parallel-stacked BN bilayer with the top-layer anions directly above the bottom-layer cations, at +4% biaxial strain, sites lettered from the bottom, anions in capitals; rev-vdW-DF2 (remark: not checked against measurements); calculated Eg 4.21 eV
non-crystalline In–Ga–Zn oxide with [In]:[Ga]:[Zn] = 2:3:1, In atom (bonded to 5 O; 2.76 Å from the defect) at interstitial H (charge -1; as a hydroxyl; nearest metals Ga at 2.5 Å, Ga at 2.7 Å, In at 2.8 Å, In at 3.0 Å and Ga at 3.2 Å); r²SCAN (remark: such values missed their lab check, which had only other elements; a learned potential made the glass; it may ionize in a larger cell; metals trap two of the electrons, and in HSE06 such forms are almost never as stable as charge +1; the sign means little, as η is near 1); C_Q(¹¹⁵In) -96 MHz; electric field gradient asymmetry parameter 0.92
InGaZnO4 in P2/m, oxygen–zinc divacancy (VO–VZn), with its cations ordered, on the O site with 2 Ga + 2 Zn neighbours at a mean 1.99 Å, net spin 0 μB at charge +2 and 1 μB at charge +1, in a metastable form at charge +1; DD-r2SCAN (remark: one charge is never the lowest (negative U)); offset ΔQ of the potential energy curve minima for charge states +2 and +1 4.27 amu^½ Å; maximum displacement of any atom between the q = +2 and q = +1 geometries 0.33 Å
amorphous Hf2Si2O5N2, reaction Si-O + H2O → Si-OH + H-O of one molecule with one Si-O bond, at one 1.62 Å bond picked for a low transition state and for a low product, with the attacked Si bonded to 3 O and 1 N, and the leaving O to 2 Si at an angle of 132° to the bond; transition-state theory on r2SCAN+rVV10 (remark: not checked against measurements; a learned potential made the glass; other bonds change too; the search is unsure in glasses with a metal; rough, as the saddle's unstable mode wasn't resolved; includes a lasting rearrangement of the glass; no tunnelling or back reaction); log10(r/s⁻¹) for the per-bond rate r at 400 °C and an equilibrium gas pressure of 1 bar 0.3; log10(r/s⁻¹) for the per-bond rate r at 900 °C and an equilibrium gas pressure of 1 bar 3.6
aqueous oxidation of the Si-Si bond of Si(BH3⁻)(SiH3)(OH)-SiH3 (a cluster model of silicon with boron) by HO2⁻, 3 further explicit waters, etchant at 1 mol/L, multistep oxidation; ωB97M-V/C-PCM//B3LYP-D4 (remark: this method missed its lab check; the change with temperature is unreliable; continuum solvation is poor at so high a charge); log10 of the Eyring rate constant per bond (s⁻¹) at 80 °C and 1 M etchant 3.1
AlMe2Cl adsorbed on bare bixbyite Y2O3(111), coverage 0.52 per nm², intact; RPA@PBEsol//r2SCAN+rVV10 (remark: not checked against measurements; partly dissociated, with a bond stretched by over 18%; counts from the monomer, though the vapour can be largely dimers); energy of adsorption, negative when adsorption is favorable -3.39 eV
AuAl2 in Fm-3m, Al on Au's site paired with one Au vacancy; RPBE (remark: the same calculation in r2SCAN missed its lab check on diffusion in compounds); effective formation energy at 300 °C and exact stoichiometry 2.94 eV
Zr9Ni11 in I4/m, r2SCAN structure; GGA-PBEsol; specific Sharvin conductance, (001) plane 0.292 ×10¹⁵ S/m²; specific Sharvin conductance, (100) plane 0.318 ×10¹⁵ S/m²; specific Sharvin conductance, (110) plane 0.318 ×10¹⁵ S/m²; specific Sharvin conductance, (101) plane 0.300 ×10¹⁵ S/m²; specific Sharvin conductance, (111) plane 0.303 ×10¹⁵ S/m²
chlorine-terminated Si(001)-2×1 surface, in-plane strain +3.0% (positive = tensile), reaction Sn (second layer) + Si (top layer) → Sn (top layer) + Si (second layer) (direct exchange between the top two layers; the two bonded atoms swap places directly, with no adatom or vacancy to help), 2.51 nm² cell; transition-state theory on HSE06-D3(BJ)//r2SCAN+rVV10 (remark: not checked against measurements); log10[k(400 °C)/s⁻¹] -12.5; log10[k(600 °C)/s⁻¹] -6.6; log10[k(800 °C)/s⁻¹] -2.8; log10[k(1000 °C)/s⁻¹] -0.3
Mo in Im-3m, Rh solute substituting for Mo at the screw dislocation with Burgers vector 1/2⟨111⟩, Burgers vector 1/2⟨111⟩, line along ⟨111⟩, one defect per 8.1 Å of line; GGA-PBEsol (remark: the same calculation in r2SCAN missed its lab check in other metals); defect–dislocation interaction energy, with attraction counted as positive 0.88 eV
slab model of the orthorhombic Pbcn Hf0.5Zr0.5O2 (110) surface (free-standing, 2 cation layers), indexed on a 5.0 × 5.7 × 5.2 Å cell, Hf and Zr in alternate planes, bare; r2SCAN+rVV10 (remark: not checked against measurements; the film left that phase as it relaxed, and what it became depends on the search); mean bond length of surface oxygen with 2 cation neighbours 1.98 Å; mean QTAIM charge of surface O with 2 nearest-neighbour cations -1.24 e; mean bond length of surface oxygen with 3 cation neighbours 2.13 Å; mean QTAIM charge of surface O with 3 nearest-neighbour cations -1.32 e; mean bond length of surface oxygen with 4 cation neighbours 2.19 Å; mean QTAIM charge of surface O with 4 nearest-neighbour cations -1.36 e
monoclinic HfO2 in P21/c, Hf-site Ir (IrHf), net spin 1 μB at charge 0 and 0 μB at charge -1; HISS (remark: such values missed their lab check); emission linewidth at 0 K for electron capture by the 0 charge state 0.54 eV